First-principles data

According to r²SCAN, CaIr2As2 (I4/mmm) (on the lattice of CaCo2As2) has a DOS within ~0.2 eV of EF of 0.422 states/eV per atom.

According to MACE-MPA-0 (machine-learned potential), Pb4Se7Sn3 (No. 166) has an arithmetic mean of the Voigt and Reuss shear moduli of 20.85 GPa, a polycrystalline Young's modulus (Hill) of 54.16 GPa, an elastic tensor component C11 of 72.06 GPa, an elastic tensor component C12 of 26.64 GPa, an elastic tensor component C13 of 36.62 GPa and an elastic tensor component C33 of 60.16 GPa.

At the MACE-MPA-0 (machine-learned potential) level, Co3Fe (No. 221) shows a longitudinal wave velocity of the polycrystalline aggregate of 4.949 km s⁻¹, an aggregate shear-wave velocity VS of 2.349 km s⁻¹ and a Debye temperature from elastic wave velocities of 350.5 K.

According to r²SCAN, HoB2 (P6/mmm) (-2% biaxial strain in the (0001) plane) has an avg. Fermi velocity vF of 5.646 10⁵ m/s, a highest spin moment of any atom of 3.963 μ_B, a strain-induced change in total energy of 12.48 meV/atom and an average in-plane stress (σxx + σyy)/2 (tensile > 0) of -8.487 GPa.